interstitial Ir in amorphous GeO2, net charge 0, mean of the cells / r²SCAN (remark: not checked against measurements; a learned potential made the glass) / barrier to migrate 10 Å from its lowest site: 2.40 eV
interstitial Co in amorphous GeO2, net charge +2, mean of the cells / r2SCAN+rVV10 on r2SCAN geometries (remark: not checked against measurements; a learned potential made the glass) / barrier to migrate 10 Å from its lowest site: 1.38 eV
interstitial Mo in amorphous SrTiO3, net charge +4, mean of the cells / r²SCAN (remark: not checked against measurements; a learned potential made the glass; a saddle is unconfirmed; a lower path may be missing) / barrier to migrate 10 Å from its lowest site: 5.53 eV
interstitial Co atom in low-density a-SiO2, net charge +1, mean of the cells / HSE06 on r2SCAN geometries (remark: not checked against measurements; the glass is a bond-switching model) / barrier to migrate 10 Å from its lowest site: 0.67 eV
an extra Ru atom in amorphous SiOCN with 11% H, charge 0, mean over cells / r²SCAN (remark: not checked against measurements; the glass is a bond-switching model; a saddle is unconfirmed; an electronic state is unsure; a lower path may be missing) / barrier to migrate 10 Å from its lowest site: 2.48 eV
single W impurity in OSG (SiCOH) with a CH3/Si ratio of 1, net charge +1, mean of the cells / PBEsol on r2SCAN geometries (remark: not checked against measurements; the glass is a bond-switching model; a saddle is unconfirmed; a lower path may be missing; an electronic state is unsure) / barrier to migrate 10 Å from its lowest site: 4.56 eV
interstitial Rh in amorphous SnO2, net charge +3, mean of the cells / DD-PBE0 on r2SCAN geometries (remark: not checked against measurements; a learned potential made the glass; charge or spin leaves the guest in some cells; an electronic state is unsure) / barrier to migrate 10 Å from its lowest site: 4.21 eV
extra Mo atom in amorphous SiOₓ with x = 1.75, net charge +1, mean of the cells / HSE06 on r2SCAN geometries (remark: not checked against measurements; the glass is a bond-switching model) / barrier to migrate 10 Å from its lowest site: 1.04 eV